Computed values

r²SCAN+rVV10 gives (cyclopentadienyl)tris(dimethylamido)hafnium adsorbed on a full inhibitor layer of bis(dimethylamino)dimethylsilane (bound by SiMe2(NMe2)2 → SiC4H12N* + C2H6N*; 1.3 per nm²), less one molecule per cell, on bare W(110) surface (1.48 nm² cell) a nearest-neighbour distance from the molecule's C to surface W of 2.14 Å, a precursor Hf height above the top non-hydrogen atom of the undisturbed layer of 0.8 Å and an adsorbate net charge from Bader analysis of -1.04 e.